r2SCAN meta-GGA run on rubidium lanthanum fluoride RbLaF4 (Pnma) finished: magnetic moment = 0.00 Bohr magnetons per atom
r²SCAN+rVV10 run on AuCa35N12Te18 (P1) (remark: the magnetic order is undecided) finished: magnetic moment = 0.02 Bohr magnetons per atom
r2SCAN meta-GGA run on iron cobalt germanide FeCo2Ge2 (Pmma) (remark: the magnetic order is undecided) finished: magnetic moment = 0.73 Bohr magnetons per atom
r2SCAN meta-GGA run on Sn5W8O22 (P63/m) finished: magnetic moment = 0.00 Bohr magnetons per atom
r²SCAN+rVV10 run on Th2N2Te (I4/mmm) finished: magnetic moment = 0.00 Bohr magnetons per atom
r²SCAN+rVV10 run on NASICON-type CaZr4P6O24 finished: magnetic moment = 0.00 Bohr magnetons per atom
HSE06 hybrid DFT run on Ti12Zr4SrBa15O48 (R3m) finished: magnetic moment = 0.00 Bohr magnetons per atom
r2SCAN meta-GGA run on zinc tin oxide Zn2SnO4 (R-3) finished: magnetic moment = 0.00 Bohr magnetons per atom
GGA-PBEsol run on Ti9C2N4 (P-3c1) finished: magnetic moment = 0.00 Bohr magnetons per atom
r2SCAN meta-GGA run on Cs2SiB4O9 (C2) finished: magnetic moment = 0.00 Bohr magnetons per atom
r2SCAN meta-GGA run on intermetallic La2Pb3 (P-1) finished: magnetic moment = 0.00 Bohr magnetons per atom
r²SCAN+rVV10 run on MgZrS3O12 (R-3) finished: magnetic moment = 0.00 Bohr magnetons per atom
r2SCAN meta-GGA run on zirconium sulfide Zr3S4 (C2/m) finished: magnetic moment = 0.00 Bohr magnetons per atom
r²SCAN+rVV10 run on yttrium indium telluride YInTe3 (Cmc21) finished: magnetic moment = 0.00 Bohr magnetons per atom
r2SCAN meta-GGA run on intermetallic NbMn (Pm-3m) finished: magnetic moment = 0.00 Bohr magnetons per atom
r²SCAN+U run on lutetium vanadium oxide LuVO3 (Pnma) finished: magnetic moment = 0.40 Bohr magnetons per atom
r2SCAN meta-GGA run on intermetallic MnZn8 (C2/m) finished: magnetic moment = 0.00 Bohr magnetons per atom
r2SCAN meta-GGA run on magnesium tin oxide Mg2Sn3O8 (P63mc) finished: magnetic moment = 0.00 Bohr magnetons per atom
r2SCAN meta-GGA run on barium copper oxide BaCu2O2 (I41/amd) finished: magnetic moment = 0.00 Bohr magnetons per atom
r²SCAN+U run on Magnéli phase V5O9 (P-1) finished: magnetic moment = 0.50 Bohr magnetons per atom
r²SCAN+rVV10 run on intermetallic Ti3NiZn2 (P4/mmm) finished: magnetic moment = 0.24 Bohr magnetons per atom
r2SCAN meta-GGA run on scandium tantalum nitride Sc4TaN5 (R-3m) finished: magnetic moment = 0.00 Bohr magnetons per atom
r²SCAN+rVV10 run on K6OTe2 (P-3m1) finished: magnetic moment = 0.00 Bohr magnetons per atom
r2SCAN meta-GGA run on lead titanium oxide PbTi9O20 (C2/m) finished: magnetic moment = 0.00 Bohr magnetons per atom
r2SCAN meta-GGA run on DyPtBi (F-43m) (remark: 4f moments left out) finished: magnetic moment = 0.00 Bohr magnetons per atom
r2SCAN meta-GGA run on intermetallic TiIr2 (I41/amd) finished: magnetic moment = 0.00 Bohr magnetons per atom
r²SCAN+rVV10 run on C15 YIr2 (Fd-3m) finished: magnetic moment = 0.00 Bohr magnetons per atom
r2SCAN meta-GGA run on LaNi9Si2 (I41/amd) finished: magnetic moment = 0.00 Bohr magnetons per atom
HSE06 hybrid DFT run on lutetium gallium oxide LuGaO3 (P63cm) finished: magnetic moment = 0.00 Bohr magnetons per atom
r2SCAN meta-GGA run on intermetallic Fe8Co2Ga (C2/m) finished: magnetic moment = 2.21 Bohr magnetons per atom
r²SCAN0 run on barium strontium magnesium oxide Ba24Sr11MgO36 (Pm) finished: magnetic moment = 0.00 Bohr magnetons per atom
r²SCAN+rVV10 run on scandium cobalt carbide Sc3CoC4 (Immm) finished: magnetic moment = 0.00 Bohr magnetons per atom